Computed values

* zincite (zinc monoxide), non-spin-polarized: r2SCAN meta-GGA D_calc 5.72 g/cm³, cohesive energy 3.79 eV per atom [measured: ZnO (hexagonal (6mm), P63mc): density = 5.68 g/cm³ (single crystal); ZnO (hexagonal, P63mc): cohesive energy = 3.7563 eV per atom (0 K)]
* Y5Ir2O12 in C2/m: r2SCAN meta-GGA D_calc 6.74 g/cm³, formation energy with respect to competing phases 9 meV/atom, cohesive energy 6.50 eV per atom